DFT results

DFT-PBEsol gives NiInCu (I4mm) (at 3 GPa) a density of electronic states g(E) within roughly 0.2 eV on either side of the Fermi level of 0.468 states/eV per atom and a mean magnitude of the group velocity on the Fermi surface of 7.080 10⁵ m/s.
PET-OMat-S (machine-learned potential) gives Rh2Co4Ni (Imm2) (-0.8% biaxial strain in the (100) plane) a cell volume per atom of 12 Å³/atom.
PET-MAD-S 1.6 (machine-learned potential) predicts that ordered Cd0.625Zn0.375Te (Cm) (remark: without LO-TO splitting) has a maximum zone-center phonon frequency (no LO-TO splitting) of 183 1/cm.
PET-OMat-S (machine-learned potential) predicts that Zr2RuNiSi2 (R-3m) has a formation energy of -0.3 eV atom⁻¹.
revPBE predicts that rock-salt TaC (Fm-3m) has a density of electronic states g(E) within roughly 0.2 eV on either side of the Fermi level of 0.323 states/eV per atom and a mean magnitude of the group velocity on the Fermi surface of 9.453 10⁵ m/s.
DFT-PBE predicts that Co3Pd (Imm2) (spins ferromagnetic) has a net magnetic moment μ of 1.4 Bohr magnetons per atom.
PET-OMat-S (machine-learned potential) predicts that RhPd2Ni (Pmm2) has a bulk modulus B of 176 GPa.
DFT-r2SCAN gives ScGe (Cmcm) a density of electronic states g(E) within roughly 0.2 eV on either side of the Fermi level of 0.460 states/eV per atom and a mean magnitude of the group velocity on the Fermi surface of 4.766 10⁵ m/s.